Computed values

r2SCAN+rVV10 predicts that the F_{As} defect in ordered AlSb0.75As0.25 (P-43m, no. 215) (ordered phase of the alloy) has a shortest F–Al separation, defect charge +2 of 1.89 Å, an off-center displacement of F (charge state +2) of 1.10 Å, a shortest F–Al separation, defect charge 0 of 1.88 Å, an off-center displacement of F (charge state 0) of 1.37 Å, a shortest F–Al separation, defect charge -2 of 1.79 Å and an off-center displacement of F (charge state -2) of 1.34 Å.